{"compound": "MgO", "space_group": "Fm-3m", "system": "Nb substituting for Mg, 12.5% Nb", "method": "r2SCAN+rVV10", "net spin moment of the cell [μB]": 3, "largest spin moment on one atom [μB]": 2.093}
{"compound": "BiTe", "space_group": "P-3m1", "system": "Sr substituting for Bi (site 3 of 3), 1 in 18", "method": "CAM-B3LYP", "remark": "doubtful: a missing or small moment may come from starting with too little spin, or none", "net spin moment of the cell [μB]": 0.000, "largest spin moment on one atom [μB]": 0.000}
{"compound": "TlCrC2O6", "space_group": "R-3", "system": "neutral chromium self-interstitial, cell size N_atoms = 30", "method": "r2SCAN", "net spin moment of the cell [μB]": 15}
{"compound": "beta-bismuth orthoniobate", "system": "silicon on the bismuth site (6-fold site), 1 in every 4 substituted", "method": "r2SCAN", "net spin moment of the cell [μB]": 1, "largest spin moment on one atom [μB]": 0.153}
{"compound": "ordered W0.25Mo0.75Se1.75Te0.25", "space_group": "P3m1", "system": "bismuth on the tungsten site, 1 in every 4 substituted", "method": "r2SCAN+D3(BJ)-ATM", "remark": "doubtful: the moment doesn't fit the electron count, so bands are partly filled on this k-mesh", "net spin moment of the cell [μB]": 0.778, "largest spin moment on one atom [μB]": 0.166}
{"compound": "Ca2MnI6", "system": "neutral Mn-on-Ca antisite in a sheet, 36-atom cell", "method": "r2SCAN+rVV10", "net spin moment of the cell [μB]": 25, "largest spin moment on one atom [μB]": 4.665}
{"compound": "columbite-type tin(IV) oxide", "system": "iridium on the tin site, 1 in every 8 substituted", "method": "PBEsol", "net spin moment of the cell [μB]": 1.001, "largest spin moment on one atom [μB]": 0.497}
{"compound": "FeTi2O5 (ferrous dititanate)", "space_group": "P-1", "system": "nitrogen on the oxygen site (next to 2 Fe and 2 Ti), 1 in every 20 substituted", "method": "r2SCAN+rVV10", "remark": "doubtful", "net spin moment of the cell [μB]": 0.037, "largest spin moment on one atom [μB]": 3.681}
{"compound": "Na2ZrSe3", "space_group": "C2/m", "system": "Mg substituting for Na (site 1 of 3), 1 in 12", "method": "r2SCAN", "remark": "doubtful", "net spin moment of the cell [μB]": 0.248, "largest spin moment on one atom [μB]": 0.036}
{"compound": "chalcopyrite ZnGeP2", "space_group": "I-42d", "system": "Ag substituting for Ge, 1 in 8", "method": "PBEsol", "remark": "doubtful: the moment doesn't fit the electron count, so bands are partly filled on this k-mesh", "net spin moment of the cell [μB]": 0.606, "largest spin moment on one atom [μB]": 0.043}
{"compound": "Mg2Si (dimagnesium silicide)", "space_group": "Fm-3m", "system": "niobium on the magnesium site, doped with 6.25% niobium", "method": "r2SCAN", "remark": "doubtful: the moment doesn't fit the electron count, so bands are partly filled on this k-mesh", "net spin moment of the cell [μB]": 2.786, "largest spin moment on one atom [μB]": 1.421}
{"compound": "Mo3VSeTe7", "space_group": "P3m1", "system": "bismuth on the tellurium site (site 6 of 7), 1 in every 21 substituted", "method": "BEEF-vdW", "net spin moment of the cell [μB]": 4, "largest spin moment on one atom [μB]": 1.269}
{"compound": "CsHF", "space_group": "C2/m", "system": "barium on the cesium site, 1 in every 8 substituted", "method": "SOGGA", "remark": "doubtful", "net spin moment of the cell [μB]": 0.112, "largest spin moment on one atom [μB]": 0.001}
{"compound": "corundum-type In2O3", "space_group": "R-3c", "system": "As substituting for O, 1 in 24", "method": "PBEsol+SOC", "net spin moment of the cell [μB]": 1.018, "largest spin moment on one atom [μB]": 0.300, "largest orbital moment on one atom, in size [μB]": 0.016}
{"compound": "CsKCdPb", "space_group": "Ama2", "system": "Ga substituting for Pb, 1 in 8", "method": "r2SCAN", "net spin moment of the cell [μB]": 1, "largest spin moment on one atom [μB]": 0.154}
{"compound": "LaAuOS", "space_group": "Cmme", "system": "neutral oxygen vacancy defect, cell size N_atoms = 32", "method": "MS0", "remark": "doubtful", "net spin moment of the cell [μB]": 0.452, "largest spin moment on one atom [μB]": 0.057}